Simulation summary

At the DFT (LDA) level, the wurtzite indium(III) phosphide (10-10) surface (slab thickness = 3.6 Å) shows a surface energy γ of 0.58 J/m^2. In the lab, InP (F-43m) shows a surface energy of 0.86 J/m² (single crystal, (110) face, indentation bend fracture).
According to SCAN, the GeC5 (11-20) surface in P3m1 (slab thickness = 4.1 Å) (remark: doubtful: it includes the strain energy of another functional's geometry) has a surface energy γ of 1.45 J/m^2.
At the PET-OMat-S (machine-learned potential) level, the (110) surface of ZrCrRu2 in P4/mmm (6.7 Å film) shows a surface energy γ of 1.83 J/m^2.
At the PBEsol+D3(BJ) level, the magnesia (001) surface in Fm-3m (slab thickness = 17.0 Å) (remark: doubtful: it includes the strain energy of another functional's geometry) shows a surface energy γ of 1.68 J/m^2. Experiment gives it a surface energy of 1.2 J/m² ((001) face, extrapolated to 0 K, cleavage or contact angle).
According to DFT-PBE, the Ni3Al4 (001) surface in C2/m (slab thickness = 9.1 Å) has a surface energy γ of 1.40 J/m^2.
At the DFT-PBEsol level, the (100) surface plane of güggenite (MgCu2O3) (slab thickness = 8.0 Å) shows a surface energy γ of 0.86 J/m^2.
At the DFT-PBEsol level, the theta-aluminum oxide (110) surface (slab thickness = 8.6 Å) (remark: doubtful: it includes the strain energy of another functional's geometry) shows a surface energy γ of 2.27 J/m^2. In experiments on Al2O3 (phase not stated), the mean surface energy is 0.905 J/m² (face).
At the DFT-PBE level, the Cs2PdI6 (100) surface in I4/mmm (slab thickness = 18.5 Å) shows a surface energy γ of 0.09 J/m^2.
At the DFT-PBEsol level, the (11-20) surface of SrCa3O4 in R-3m (5.2 Å film) shows a surface energy γ of 1.60 J/m^2.
At the DFT-PBE level, the (10-10) surface of Hf2ZrCN2 in P-3m1 (5.6 Å film) shows a surface energy γ of 2.72 J/m^2.
At the optB88-vdW level, the (100) surface of Nb2AsP in Imm2 (8.4 Å film) (remark: doubtful: it includes the strain energy of another functional's geometry) shows a surface energy γ of 2.53 J/m^2.
According to DFT-PBEsol, the NiAs-type PtSn (11-20) surface (slab thickness = 4.1 Å) has a surface energy γ of 1.05 J/m^2.
According to DFT-PBE, the (101) surface of ScMo2Ga4 in I4/mmm (8.2 Å film) (remark: doubtful: it includes the strain energy of another functional's geometry) has a surface energy γ of 1.25 J/m^2.
According to DFT-r2SCAN, the Al6As4SbP (010) surface in Cm (slab thickness = 18.4 Å) (remark: doubtful: it includes the strain energy of another functional's geometry) has a surface energy γ of 0.86 J/m^2.
At the DFT-PBEsol level, the WZ aluminum arsenide (10-10) surface (slab thickness = 10.4 Å) shows a surface energy γ of 0.71 J/m^2.
According to revPBE+D3(BJ), the AlBAs2 (11-20) surface in R3m (slab thickness = 9.3 Å) (remark: doubtful: it includes the strain energy of another functional's geometry) has a surface energy γ of 0.96 J/m^2.
At the DFT-PBE level, the lithium aluminum disulfide (11-20) surface in P3m1 (slab thickness = 7.5 Å) (remark: doubtful: it includes the strain energy of another functional's geometry) shows a surface energy γ of 0.28 J/m^2.
At the SevenNet-l3i5 (machine-learned potential) level, the (001) surface of VCr2O6 in P42/mnm (17.1 Å film) shows a surface energy γ of 1.31 J/m^2.
At the SevenNet-0 (machine-learned potential) level, the (010) surface of WMo in Cmmm (8.9 Å film) shows a surface energy γ of 2.98 J/m^2.
At the PET-OMat-S (machine-learned potential) level, the HfVSi4 (010) surface in Amm2 (slab thickness = 7.1 Å) shows a surface energy γ of 1.68 J/m^2.
At the DFT (LDA) level, the RbAgHfTe3 (010) surface in P21/m (slab thickness = 8.3 Å) (remark: doubtful: it includes the strain energy of another functional's geometry) shows a surface energy γ of 0.46 J/m^2.
According to DFT (LDA), the (010) surface of FeNiB2 in Pmn21 (15.6 Å film) (remark: doubtful: it includes the strain energy of another functional's geometry) has a surface energy γ of 3.03 J/m^2.
According to DFT-PBE, the (11-20) surface of Li2ClI in R-3m (6.0 Å film) has a surface energy γ of 0.19 J/m^2.
At the PET-MAD-S 1.6 (machine-learned potential) level, the scheelite-type lutetium orthovanadate (001) surface (slab thickness = 5.5 Å) shows a surface energy γ of 0.80 J/m^2.